DFT results

At the r²SCAN level, aluminum titanate (Pnnm) (biaxially strained by +3% in the (010) plane) shows an electron effective mass of 2.38 electron masses. According to GGA-PBEsol, Sr2CuH6 (P-3m1) has a formation energy of -0.35 eV per atom.